Calculated properties

formula & system & method & remark & result \\
\hline
Si₃Ge (P-4m2) with a substitutional Al concentration of 3.8×10²⁰/cm³ (3.12% of Ge lattice sites) & ordered alloy supercell, periodic charge-neutral doping, pristine r2SCAN lattice constants, SOC not included & HSE06 on r²SCAN geometries & not checked against measurements & Fermi level below the valence band edge (undoped host with as many holes in rigid bands) 0.180 eV; density of states at the Fermi level (undoped host with as many holes in rigid bands) 3.4e+21 per eV per cm³ \\
Ge-doped InP (F-43m, 6.1×10²⁰ cm⁻³, 3.12% of P sites substituted) & periodic doping, neutral charge state, lattice vectors held at pristine r2SCAN+rVV10 values, SOC off & HSE06 on r²SCAN geometries & not checked against measurements & Fermi level below the valence band edge 0.154 eV; Fermi level below the conduction band edge 1.416 eV \\
Mg-doped GaAs (F-43m, 6.9×10²⁰ cm⁻³, 3.12% of Ga sites substituted) & periodic neutral impurities, r2SCAN lattice of the undoped host, spin-orbit coupling neglected & TASK on r²SCAN geometries & not checked against measurements & Fermi level below the valence band edge (undoped host with as many holes in rigid bands) 0.236 eV; density of states at the Fermi level (undoped host with as many holes in rigid bands) 4.6e+21 per eV per cm³ \\
boron-doped silicon (Fd-3m) with a substitutional dopant concentration of 2.3×10²⁰ cm⁻³ (0.463 at.%) & periodic neutral impurities, r2SCAN lattice of the undoped host, spin-orbit coupling neglected & TASK on r²SCAN geometries & not checked against measurements & Fermi level below the valence band edge (undoped host with as many holes in rigid bands) 0.133 eV; density of states at the Fermi level (undoped host with as many holes in rigid bands) 2.7e+21 per eV per cm³ \\
2H-WS2 (P63/mmc) with P on 1.56% of the S sites (5.7×10²⁰ cm⁻³) & bulk layered crystal, periodic array of neutral dopants, at the undoped r2SCAN+rVV10 lattice, no spin-orbit coupling & r²SCAN on r²SCAN+rVV10 geometries & not checked against measurements & Fermi level below the valence band edge (undoped host with as many holes in jellium) 0.356 eV \\
2H-MoS₂:Nb (P63/mmc, [Nb] = 7.7×10²⁰ cm⁻³, 4.17% of Mo sites) & layered bulk, periodic dopants (q = 0), undoped r2SCAN+rVV10 cell, w/o SOC & r²SCAN on r²SCAN+rVV10 geometries & not checked against measurements & Fermi level below the valence band edge (undoped host with as many holes in rigid bands) 0.382 eV; density of states at the Fermi level (undoped host with as many holes in rigid bands) 3.4e+21 per eV per cm³ \\
B-doped SiGe (F-43m, 2.2×10²⁰ cm⁻³, 0.926% of Si sites substituted) & ordered alloy supercell, periodic charge-neutral doping, pristine r2SCAN lattice constants, SOC not included & r²SCAN & not checked against measurements & Fermi level below the valence band edge 0.136 eV; Fermi level below the conduction band edge 0.902 eV \\
SiGe (F-43m) with Ga on 3.12% of the Si sites (7.3×10²⁰ cm⁻³) & ordered alloy, periodic array of neutral dopants, at the undoped r2SCAN lattice, no spin-orbit coupling & TASK on r²SCAN geometries & not checked against measurements & Fermi level below the valence band edge (undoped host with as many holes in rigid bands) 0.329 eV; density of states at the Fermi level (undoped host with as many holes in rigid bands) 3.6e+21 per eV per cm³ \\
2H polytype of MoTe₂ (P63/mmc) with niobium replacing 12.5% of the molybdenum (1.6×10²¹ dopant atoms per cm³) & layered bulk, periodic dopants (q = 0), undoped r2SCAN+rVV10 cell, w/o SOC & r²SCAN on r²SCAN+rVV10 geometries & not checked against measurements; the sampled k-points may miss some valleys & Fermi level below the valence band edge (undoped host with as many holes in jellium) 0.228 eV \\
Ge-doped InAs (F-43m, 6.6×10²⁰ cm⁻³, 3.7% of As sites substituted) & periodic doping, neutral charge state, lattice vectors held at pristine r2SCAN+rVV10 values, SOC off & TASK on r²SCAN geometries & not checked against measurements & Fermi level below the valence band edge 0.204 eV; Fermi level below the conduction band edge 0.804 eV \\
Si3Ge (P-4m2) with In on 2.08% of the Ge sites (2.5×10²⁰ cm⁻³) & ordered alloy, periodic array of neutral dopants, at the undoped r2SCAN lattice, no spin-orbit coupling & r²SCAN & not checked against measurements & Fermi level below the valence band edge (undoped host with as many holes in rigid bands) 0.147 eV; density of states at the Fermi level (undoped host with as many holes in rigid bands) 2.9e+21 per eV per cm³ \\
Be-doped InAs (F-43m, 5.6×10²⁰ cm⁻³, 3.12% of In sites substituted) & periodic doping, neutral charge state, lattice vectors held at pristine r2SCAN+rVV10 values, SOC off & TASK on r²SCAN geometries & not checked against measurements & Fermi level below the valence band edge 0.180 eV; Fermi level below the conduction band edge 0.868 eV \\
3C-SiC (F-43m) with Al on 0.926% of the Si sites (4.5×10²⁰ cm⁻³) & periodic array of neutral dopants, at the undoped r2SCAN lattice, no spin-orbit coupling & LAK on r²SCAN geometries & not checked against measurements & Fermi level below the valence band edge (undoped host with as many holes in rigid bands) 0.068 eV; density of states at the Fermi level (undoped host with as many holes in rigid bands) 9.3e+21 per eV per cm³ \\
Si₃Ge (P-4m2) with a substitutional In concentration of 1.9×10²⁰/cm³ (1.56% of Ge lattice sites) & ordered alloy supercell, periodic charge-neutral doping, pristine r2SCAN lattice constants, SOC not included & TASK on r²SCAN geometries & not checked against measurements; the Fermi level is uncertain & Fermi level below the valence band edge 0.119 eV; Fermi level below the conduction band edge 0.812 eV \\
InP:Mg (F-43m, [Mg] = 1.2×10²¹ cm⁻³, 6.25% of the In sublattice) & periodic doping, neutral charge state, lattice vectors held at pristine r2SCAN+rVV10 values, SOC off & HSE06 on r²SCAN geometries & not checked against measurements & Fermi level below the valence band edge (undoped host with as many holes in rigid bands) 0.284 eV; density of states at the Fermi level (undoped host with as many holes in rigid bands) 6.8e+21 per eV per cm³ \\
Be-doped InP (F-43m, 3.1×10²⁰ cm⁻³, 1.56% of In sites substituted) & periodic doping, neutral charge state, lattice vectors held at pristine r2SCAN+rVV10 values, SOC off & TASK on r²SCAN geometries & not checked against measurements & Fermi level below the valence band edge (undoped host with as many holes in jellium) 0.116 eV \\